{"compound": "AgNiIn2", "space_group": "P-6m2", "method": "MACE-MPA-0 (machine-learned potential)", "bulk modulus K [GPa]": 66}